PBEsol on r2SCAN geometries predicts that interstitial O (3.2 Å into the electrode from the electrode's outer plane; nearest its centre are O at 0.0 Å, Ta at 2.0 Å and Ta at 2.0 Å) in a stack of TaN(001)/amorphous HfO₂/TaN(001) with an excess of 4.8 O atoms nm⁻² (remark: atoms' shifts narrowly missed their lab check; one small model of the interface; the stack has a lower, rebuilt form; includes a wider rearrangement of the stack) has an initial-state ΔBE(Ta 4f) due to the defect (single atom, lower ΔBE of 2 site types 2.0 Å from defect center) of 0.06 eV, a defect-induced Ta 4f core-level binding energy shift (initial-state approximation, mean of 2 atoms at 2.0 Å from the defect centre, higher-valued of 2 groups there) of 0.26 eV, an initial-state Ta 4f binding energy shift due to the defect, for a single atom 2.1 Å from the defect centre of -0.59 eV, an initial-state contribution to the defect-induced N 1s binding-energy shift ΔE_B, averaged over 2 atoms at a distance of 2.3 Å from the defect center of -1.10 eV, an initial-state ΔBE(N 1s) due to the defect (single atom, lower ΔBE of 2 site types 2.4 Å from defect center) of -1.01 eV and a defect-induced ΔE_B(N 1s) (initial state, one atom 2.4 Å from the defect center, higher of 2 distinct values there) of -0.63 eV.